First-principles data

Compound & Symmetry & System & Method & Remark & Result \\
\hline
CsCl-type IrAl & - & W substituting for Ir, 1 in 16 & HSE06 & doubtful: a missing or small moment may come from starting with too little spin, or none & average DOS within approximately ±0.4 eV of the Fermi level 0.159 states/eV per atom \\
tetragonal Sc3CoPd2 & P4/mmm & Ni substituting for Co, 1 in 4 & r²SCAN & doubtful & total spin moment per cell 2.622 μB \\
trigonal Ta4Al2CN & P-3m1 & neutral O interstitial, 32-atom cell & r2SCAN+D3(BJ) & - & average DOS within approximately ±0.4 eV of the Fermi level 0.286 states/eV per atom \\
rhombohedral Ti3AlC & R-3m & Cr substituting for Al, 1 in 7 & r²SCAN & - & substitutional energy 2.24 eV \\
cubic HfTaIr6 & Fm-3m & - & PBEsol & - & average DOS within approximately ±0.4 eV of the Fermi level 0.537 states/eV per atom; Voigt–Reuss–Hill shear modulus 201.3 GPa; Young's modulus E in the Hill approximation 503.3 GPa; ω_max(Γ) of the simulation cell 216.8 1/cm; mixing energy relative to TaIr3 and HfIr3 in the Pm-3m structure -11.52 meV atom⁻¹; Poisson's ratio (Hill) 0.250 \\
trigonal In2Al4As5Sb & P3m1 & Sn substituting for Al (site 2 of 4), 1 in 16 & vdW-DF-cx & doubtful: the moment doesn't fit the electron count, so bands are partly filled on this k-mesh & total spin moment per cell 0.556 μB; maximum local spin moment 0.104 μB \\
tetragonal ErFe2B2 & I4/mmm & (100) face, 3.6 Å film & PBEsol+SOC & - & work function 3.09 eV \\
triclinic Cd4Sn5GeO16 & P-1 & neutral O vacancy (site 8 of 8), 26-atom cell, from the pure elements & WC & doubtful: it includes the strain energy of another functional's geometry & E_f 2.57 eV \\
Y6GaTe5 & C2/m & neutral Y vacancy (site 1 of 2), 36-atom cell & LDA & - & average DOS within approximately ±0.4 eV of the Fermi level 0.391 states/eV per atom \\
tetragonal Rb3NiF7 & P4/mbm & O substituting for F (6-fold site), 1 in 28 & r2SCAN+rVV10 & doubtful: the moment doesn't fit the electron count, so bands are partly filled on this k-mesh & total spin moment per cell 1.775 μB; maximum local spin moment 1.363 μB \\
rhombohedral Cd2Zn3Se5 & R3m & - & HSE06 & - & theoretical maximum gap around the Fermi energy 1.775 eV; theoretical ε(lowest unoccupied) − ε(highest occupied) 1.775 eV \\
InGa6AsSb6 & P1 & neutral Sb vacancy (site 2 of 6), 42-atom cell, from the pure elements & LDA & doubtful: it includes the strain energy of another functional's geometry & E_f 2.48 eV \\